PBEsol+DMFT predicts that a (100) thin film of CaCo2P2 (film thickness ~8 Å, plane indexed on the ordered lattice, Mg replacing the outermost Ca atoms) has a largest lasting moment of a d shell in the paramagnet of 0.356 μB, a largest instantaneous moment of a d shell of 1.423 μB and a mass enhancement of the quasiparticles of 1.442.